DFT results

We ran r2SCAN+rVV10 on a free-standing (001) film of 6 cation layers cut from monoclinic (P21/c) ZrO2 (2×1 cell, bare, doped with 1 La for Zr and 1 F for O per 54 Å² cell, dopants in the outermost cation layer) (remark: not checked against measurements) and found that its ⟨ECoN⟩ of La is 3.7, its average bond length around lanthanum is 2.290 angstrom, its ⟨q_Bader⟩ of La is 2.18 e, its mean number of cations bound to F is 2, its average bond length around fluorine is 2.360 angstrom and its ⟨q_Bader⟩ of F is -0.81 e. We ran r2SCAN+rVV10 on a shorted metal-ferroelectric-metal structure of Pca2_1 Hf0.5Zr0.5O2(001) with O-terminated IrO2(100) as top and bottom electrodes (8 cation planes thick, ordered alloy, rutile IrO2 strained to fit the film, abrupt single-domain model, polarization counted from cubic fluorite, with 1/2 O added for each outermost cation at its top interface, polarized toward the top interface, reached by spontaneous reversal from the opposite polarity, at the interface that the polarization points toward) (remark: not checked against measurements; the film reconstructed here) and found that its areal number density of oxygen–oxygen contacts between film and electrode is 2.5 per nm², its length of the closest film–electrode O···O contact is 1.49 angstrom, its mean contact length d_mean between the film's oxygen and the electrode's oxygen is 1.49 angstrom, its N_contacts/A for O(film)–Ir(electrode) is 7.6 per nm², its minimum d(O–Ir) across the interface (film O, electrode Ir) is 1.88 angstrom and its mean interfacial bond length between film O and electrode Ir is 1.99 angstrom. When CHOH* → COH* + H* on Rh(100) is calculated with rev-vdW-DF2 (remark: this method missed its lab check), the forward activation barrier from the adsorbed reactant is 0.23 eV. We ran HSE on Ir on Al's site in wurtzite AlN (P63mc) (net spin 0 μB at charge +2 and 1 μB at charge +1) (remark: such energies were too low in their lab check) and found that its vertical photoluminescence energy for electron capture at charge +2 is 3.24 eV, its vertical defect-to-conduction-band transition energy, initial charge +1 is 4.75 eV, its vertical photoluminescence energy for hole capture at charge +1 is 0.84 eV and its vertical absorption energy for exciting a valence band electron to the defect at charge +2 is 2.36 eV. We ran r²SCAN on the Sc_{Ga}–Sn_{Ga} complex in hexagonal gallium(III) nitride (charge +1, atom: N with 2 Ga at 1.95 to 1.96 Å, 1 Sn at 2.03 Å and 1 Sc at 2.10 Å, 2.0 Å from the defect) and found that its ground-state q_Bader(N) is -1.64 e and its Bader charge difference Δq of N (defective minus pristine crystal) is -0.03 e. When Nb (Im-3m) (in shear on (112) along [11-1], other stresses relaxed) is calculated with r²SCAN (remark: the structure may change to another form before the highest stress), the energy increase ΔE relative to the unsheared crystal at 28% shear strain is 160.1 meV/atom. When a surface W atom (bonded to 10 W, and to N of the adsorbate; 0.1 Å above the adsorbate-free surface's top heavy atom; one of 4 alike) beside the adsorbed product of the step Ti(NMe2)3* → Ti(NMe2)2* + NMe2* (earlier: Ti(NMe2)4 dissociates at its bond to NMe2) on pristine tungsten (110) substrate (adsorbed at an areal density of 0.88/nm²) is calculated with RPBE ΔSCF on r2SCAN+rVV10 geometries (remark: its lab check passed, but had no case like this; the product may have lower forms), the E_B(W 4f7/2) (E_F = 0, calibrated to one experimental line) is 31.23 eV and the W 4f7/2 CLS relative to the substrate component is -0.16 eV. When interstitial H near the interface of SiO2 on relaxed Si0.25Ge0.75(001) (0.4 Å into the Si0.25Ge0.75 from interface 1, bonded to 2 Si at charge +1, bonded to 1 Si at charge -1, Fermi level at the VBM of Si0.25Ge0.75, against H2 molecules) is calculated with HISS (remark: one site in one model; not checked against measurements), the formation energy, charge state +1 is 0.57 eV and the formation energy, charge state 0 is 1.47 eV. When an Zr atom dissolved interstitially in amorphous Ni50Ta50 (inserted into the largest voids, then relaxed, average over sites) is calculated with PBEsol on r2SCAN geometries (remark: the same calculation in r2SCAN missed its lab check; a learned potential made the glass; single hops understate the barrier to diffusion), the energy barrier of the most facile single hop is 1.67 eV. When the gas-phase insertion RhH(CO)4 + GeH2 → Rh(GeH3)(CO)4 is calculated with ωB97M-V//ωB97X-D3(BJ), the ratio of the Eckart tunneling-corrected to the uncorrected rate constant for the highest TS at 100 °C is 1, the ratio of the Eckart tunneling-corrected to the uncorrected rate constant for the highest TS at 200 °C is 1, the ratio of the Eckart tunneling-corrected to the uncorrected rate constant for the highest TS at 300 °C is 1 and the ratio of the Eckart tunneling-corrected to the uncorrected rate constant for the highest TS at 400 °C is 1. We ran harmonic transition-state theory on RPBE//rev-vdW-DF2 on cleavage of fluorine from surface-bound SiF3CH3, with SiF2CH3 and F both staying adsorbed, on Mo5Si3(110) terminated by silicon and found that its log10 of the reverse rate coefficient in s⁻¹ per surface site at 300 °C, for unit coverages of the reacting species is 3.7 and its log₁₀ of the surface reaction probability per collision from the gas phase at 300 °C is -16.0. When a Ga dangling bond (backed by two As and one O) near the interface of Al2O3 on Ga-terminated GaAs(001) (0.8 Å into the GaAs from interface 1, the upper cation-terminated (001) face of GaAs against Al2O3, total charge 0, reaction: among the atoms of Ga-H + HF, a step that breaks Ga-H, Al-O, Al-O, O-Al and F-H and forms Ga-O, O-Al, O-Al, Al-F, Al-F, Al-O, Al-O and H-H) is calculated with HISS (remark: one path at one site in one model; a more direct path may be much lower; the start was held apart, and is no minimum; a doubtful saddle; no saddle lies above both ends; not checked against measurements), the forward reaction barrier is 0.00 eV. We ran transition-state theory on r2SCAN+rVV10 on a single Ir adatom at a B step (with a triangular microfacet) of Re(0001) (remark: this method missed its lab check on barriers) and found that its step-down hop rate per path at 25 °C is 7500 s⁻¹, its step-down hop rate per path at 100 °C is 390000 s⁻¹, its step-down hop rate per path at 250 °C is 3.6e+07 s⁻¹ and its step-down hop rate per path at 400 °C is 4.3e+08 s⁻¹. When an O atom (of a hydroxyl; neighbours Zn at 2.08 Å (which has 5 O), In at 2.16 Å (6 O); H at 0.976 Å; 0.98 Å from the defect) at interstitial H (charge +1; as a hydroxyl; nearest metals In at 2.4 Å, In at 2.4 Å, Ga at 2.4 Å, Zn at 2.6 Å and Zn at 3.2 Å) in amorphous In-Ga-Zn oxide (In:Ga:Zn = 3:1:2) is calculated with LAK on r2SCAN geometries (remark: such values missed their lab check; a learned potential made the glass; the sign means little, as η is near 1), the ¹⁷O quadrupolar coupling constant C_Q is -6.14 MHz and the quadrupole asymmetry parameter η is 0.91. We ran ωB97M-V//ωB97X-D3(BJ) on the gas-phase ligand exchange ScCp2Cl + Al(CH3)3 → Sc(CH3)CpCl + Al(CH3)2Cp (remark: not checked against measurements) and found that its Δ_rH(298 K) is 143.7 kJ/mol, its ΔG_rxn (100 °C, 1 bar) is 136.2 kJ/mol, its ΔG_rxn (200 °C, 1 bar) is 134.3 kJ/mol, its ΔG_rxn (300 °C, 1 bar) is 132.4 kJ/mol and its ΔG_rxn (400 °C, 1 bar) is 130.5 kJ/mol. We ran r2SCAN+rVV10 on polar orthorhombic (Pca21) HfO2 with Sc on 6.25% of the cation sites and Mo on 3.12% of the cation sites (stress-free, one quasi-random Hf29Sc2MoO64 cell, lowest unconstrained path found for polarization reversal in 32 formula units) (remark: not checked against measurements) and found that its barrier height for polarization switching is 58.0 meV per formula unit. We ran r2SCAN with a full core hole on an O atom (neighbours Ga at 1.85 Å (which has 4 O), Ga at 1.89 Å (4 O), Ga at 1.96 Å (5 O)) in indium gallium oxide (amorphous, 1 In per 2 Ga) (defect-free quenched configuration #2, spectral broadening 1 eV, measured ZnO peak used as the energy calibration standard) (remark: such values missed their lab check; a learned potential made the glass) and found that its O K-edge onset energy (σ = 0.25 Mb) is 532.76 eV, its O K-edge XAS intensity-weighted average energy (IWAE, 528–548 eV) is 538.88 eV, its energy of the 1st of 4 peaks in the oxygen K-edge X-ray absorption spectrum is 534.4 eV, its O K-edge NEXAFS peak energy (2nd peak out of 4) is 536.9 eV, its photon energy at the 3rd of 4 O K-edge absorption maxima is 538.6 eV and its energy position of peak 4 of 4 in the O K-edge X-ray absorption near-edge structure is 540.8 eV. We ran DD-RSH-CAM on the point defect Y_{In} in ordered In0.25Al0.75As (No. 215) (chemically ordered alloy) and found that its only thermodynamically stable charge state is 0.00 e. We ran GGA-PBEsol on a single Cu adatom on Ru(1 ML, pseudomorphic)/Pt(111) (remark: the added element's arrangement is assumed) and found that its d(ad–Ru), shortest, most stable site is 2.45 angstrom, its h_ad at the global-minimum site (zero at the clean surface's outermost atom) is 1.69 angstrom, its Bader charge at the lowest-energy site is 0.05 e and its absolute Hirshfeld spin moment of the adatom at its most stable site is 0.00 μB. We ran optB86b-vdW on r2SCAN geometries on vacancy-mediated Au diffusion in Ni2Al3 (No. 164) (Ni-site substitutional–vacancy pair, vacancy also on the Ni site) (remark: the same calculation in r2SCAN missed its lab check; the whole cell distorts, so it may depend on the cell's size; an upper bound) and found that its activation energy of diffusion at a fixed vacancy concentration is 2.51 eV. We ran r²SCAN on a Zn atom (bonded to 4 O; 2.73 Å from the defect) at an O vacancy (charge +2; the missing O was bonded to 2 In and 2 Zn; nearest metals In at 2.4 Å, Zn at 2.5 Å, Zn at 2.7 Å, In at 2.8 Å and Zn at 2.9 Å) in indium zinc oxide (amorphous, 1 In per 2 Zn) (remark: not checked against measurements; a learned potential made the glass; includes a lasting rearrangement of the glass; without the cell's charged background, about 0.2 eV higher per unit of positive charge; with the core hole its sign may differ) and found that its initial-state zinc 1s core-electron binding energy minus its mean value in the film without defects is 0.39 eV and its initial-state chemical shift of the Zn 1s XPS binding energy from the same atom's defect-free value is -0.14 eV. We ran r²SCAN on the F_{O}–V_{O} complex in cubic scandium(III) oxide (No. 206) (at the energy minimum of the migration path) (remark: the pair may not be bound; a rival form or path lies close; not checked against measurements) and found that its relaxation volume at charge +3, Fermi level at the top of the valence band is 5.2 Å3 and its relaxation volume of the defect with charge +3, electron chemical potential at the CBM is 9.1 Å3. We ran GGA-PBEsol on Cr at the Rh(111)/β-Si3N4(0001) coincidence interface (one impurity atom per 1.56 nm², near-coincidence match of 25:3 surface cells, in-plane rotation 30°, misfit accommodated by straining Si3N4 2% and 2%) (remark: not checked against measurements; an idealized interface, with no sites tried inside the Si3N4) and found that its min E_seg vs. substitutional solute in bulk Rh (E_seg < 0: segregation favored) is -0.11 eV. We ran B3LYP-D4/C-PCM on the first transition state (TS1) in the aqueous reaction of H2O with Si(OH)F2-OSiH3 (SiO2 model cluster, Si-O bond cleavage) (no further explicit waters, etchant at 1 mol/L, associative path; at this point: Si-O forms) and found that its internuclear distance of the scissile Si–O bond to the leaving group is 1.612 angstrom, its modulus of the imaginary frequency ω_i is 133 1/cm, its d(Si–O) of the forming bond is 2.310 angstrom and its forming bond–leaving group bond angle is 80 degrees. We ran HSE on the Li_{Ga}–H_{i} complex in β-gallia (No. 12) (Ga site in a shell of 4 O, mean radius 1.84 Å, charge states +1 and 0 with net moments of 2 μB and 1 μB respectively) and found that its mass-weighted lattice relaxation ΔQ between the +1 and 0 charge states is 2.34 amu^½ Å and its largest atomic displacement between the +1 and 0 charge states is 0.24 angstrom. We ran r2SCAN ΔSCF on the O atom (of those within 4 Å) whose 1s level changes most at an O vacancy holding one H (charge +1) in amorphous In-Ga-Zn-O (In:Ga:Zn = 10:1:1) (remark: not checked against measurements; a learned potential made the glass; some sites aren't minima in HSE06) and found that its 1-standard-deviation spread of the O 1s XPS chemical shift over 21 sites is 0.34 eV. We ran HSE06 ΔSCF on r2SCAN+rVV10 geometries on a C atom (in C5H5; bonded to H and 2 C; C-C 1.41 to 1.45 Å; one of 2 alike) of the adsorbed product of the step MgCp2 → Mg(C5H5)* + C5H5* on bare Ge(100), with buckled dimers (p(2×2)) (coverage 0.78 per nm²) (remark: its lab check passed, but had no case like this; the product may have lower forms) and found that its C 1s core ionization energy (relative to the vacuum level of the surface with no adsorbate, calibrated using one experimental peak) is 289.39 eV. We ran r²SCAN on P6_3mc InN with a substitutional Se_N concentration of 4.5×10²⁰ cm⁻³ (1.39% of N sites) (without spin-orbit coupling, periodic arrangement of neutral dopant atoms, undoped bulk r2SCAN cell dimensions) (remark: not checked against measurements) and found that its penetration of the Fermi level into the rigid conduction band of the undoped host filled with as many electrons is 1.253 eV and its rigid-band density of states at the Fermi level of the undoped host at the same electron concentration is 1.1e+21 per eV per cm³. We ran RPBE on AlAs (aluminum arsenide) (No. 216) (relaxed [111] tensile loading at a fixed hydrostatic pressure of −2 GPa, stress and strain measured from equilibrium at that pressure) and found that its true tensile stress σ at ε = 1% is 1.10 GPa, its true tensile stress σ at ε = 2.5% is 2.70 GPa, its true tensile stress σ at ε = 5% is 5.12 GPa, its true tensile stress σ at ε = 7.5% is 7.15 GPa, its true tensile stress σ at ε = 10% is 8.68 GPa and its true tensile stress σ at ε = 12.5% is 9.62 GPa. When the band of the antisymmetric C-H stretch of CH3 bonded to Al (2 modes per cell) at the reacting site after the step AlMe2(OiPr) → AlMe(OiPr)* + Me* on pristine Mo(110) slab (A_cell = 1.1 nm²) is calculated with rev-vdW-DF2 (remark: such values missed their lab check in r2SCAN+rVV10; the product may have lower forms), the harmonic vibrational frequency (intensity-weighted average) is 3006 1/cm. We ran GGA-PBEsol on barium and niobium co-doped tetragonal-phase HfO2 (P42/nmc), at 6.25% and 12.5% of cation sites, respectively (zero pressure, one Hf26Nb4Ba2O64 SQS) (remark: not checked against measurements; the tetragonal cell is distorted, and is tetragonal only on average) and found that its smallest of the three pseudocubic lattice parameters is 5.097 angstrom, its intermediate-length cell edge in the pseudocubic setting is 5.120 angstrom and its long-axis lattice parameter of the pseudocubic cell is 5.310 angstrom. When Au on Si's site next to In on Si's site in diamond cubic Si (Fd-3m) (charge -1, spin 1/2, about Cs symmetry, nucleus: Si with 4 Si at 2.32 to 2.36 Å, 4.7 Å from the atom with the most spin, mean of 2 alike) is calculated with DD-PBE0 on HSE06 geometries, the Voronoi atomic spin population ρ is 0.016 electrons.